Simulation summary

Within LAK on r²SCAN geometries, an In atom (bonded to 6 O at 2.10 to 2.41 Å) in amorphous In-Ga-Zn-O (In:Ga:Zn = 4:2:3) (defect-free, quenched sample 1) (remark: such values missed their lab check, which had only other elements; a learned potential made the glass) is found to have a ¹¹⁵In quadrupolar coupling constant C_Q of -230 MHz.
B on Si's site next to interstitial Co in diamond cubic Si in Fd-3m (charge 0, spin 1, about C3v symmetry, nucleus: Si with 4 Si at 2.36 to 2.39 Å and 1 Co at 2.79 Å, 2.79 Å from the atom with the most spin, mean of 3 alike) was studied in PBEsol on HSE06 geometries, where its net spin within the atom's Voronoi cell equals 0.015 electrons.
H at the [1$\bar{1}$0]-tilt Σ11 (113) symmetric grain boundary in fcc Cu (interstitial, 4.72 solute atoms per nm²) was studied in r²SCAN + Landauer transport (remark: this method missed its lab check on pure metals' clean boundaries), where its ΔRA relative to the clean boundary equals 0.0998 fΩ m², its specific resistance equals 0.165 fΩ m², its mean electron reflectance equals 15.7 % and its Landauer conductance per unit area equals 0.9558 ×10¹⁵ S/m².
the gas-phase reaction TaF4(SMe) → TaF4 + SMe was studied in ωB97M(2)//PBE0-D3(BJ) (remark: not checked against measurements), where its bond dissociation energy at 298 K (as an enthalpy) equals 317.7 kJ/mol.
the loss of one H atom from adsorbed CH3C(O)CHCHCHC to the Ru(0001) surface, leaving CH3C(O)CHCCHC* and H* was studied in RPBE//rev-vdW-DF2, where its energy barrier for the surface reaction from the adsorbed initial state equals 0.33 eV.
a substrate-free MoS$_2$ monolayer with sulfur vacancies on 1/16 of its top-face S sites and adsorbed HfCl$_4$ (coverage 0.72 per nm², intact) was studied in HSE06-D3//r²SCAN+rVV10 (remark: not checked against measurements), where its adsorption energy E$_{ads}$ (negative = exothermic) equals -0.86 eV.
Within rev-vdW-DF2, a 4-layer stack of MoSi2N4 in AbBcBbA BcCaCcB AbBcBbA BcCaCcB stacking (sites lettered from the bottom, anions in capitals) (remark: not checked against measurements) is found to have an interlayer distance between the facing atomic planes of layers 1 and 2 from the bottom of 2.992 Å, an interlayer distance between the facing atomic planes of layers 2 and 3 from the bottom of 2.990 Å and an interlayer distance between the facing atomic planes of layers 3 and 4 from the bottom of 2.992 Å.
The reaction GeH2(g) + H* → GeH3* (insertion in a surface bond) at a surface Ge atom on H-terminated Ge(111) (1.25 nm² cell) was studied in ωB97M-V//r²SCAN+rVV10 (remark: not checked against measurements; a barrierless path may exist), where its surface reaction barrier from the adsorbed reactant, E$_{act}$ equals 0.14 eV, its transition-state energy relative to the separated reactants equals -0.47 eV and its energy barrier of the reverse step equals 1.69 eV.
Within ωB97M-V//r²SCAN+rVV10, SiH(NMe2)3 adsorbed on fluorinated monoclinic HfO2(-111), with 18.3 F per nm² (coverage 0.76 per nm², intact) (remark: not checked against measurements; the surface is metastable, as it has a lower form; a bond of the surface opens) is found to have an adsorption energy E$_{ads}$ (negative = exothermic) of -1.69 eV.
Within r²SCAN on HSE06 geometries, gallium at the hafnium position in ordered Hf$_{0.5}$Zr$_{0.5}$O$_2$ in #7 (polar orthorhombic phase, Hf and Zr in alternate (001) planes, charge 0, spin 1/2, about C1 symmetry, nucleus: Hf with 7 O at 2.02 to 2.36 Å, 2.36 Å from the atom with the most spin) (remark: a lower, rearranged state exists) is found to have a net spin within the atom's Voronoi cell of -0.010 electrons.
Within r²SCAN+rVV10, the reaction Zr* + F* + Zn(C2H5)2(g) → Zr(C2H5)* + ZnF(C2H5)(g) at the added Zr atom (originally bonded to 6 F) on β-ZrF$_4$(100) bearing one additional ZrF$_4$ unit (1.54 nm² cell) (remark: not checked against measurements) is found to have a ΔE$_{rxn}$ for the ligand-uptake step of 0.76 eV.
Within DFT (r2SCAN), the I3 (T2) fault on the (0001) plane of Y in #194 (remark: rough) is found to have an excess volume per unit fault area, ΔV/A of 0.12 Å.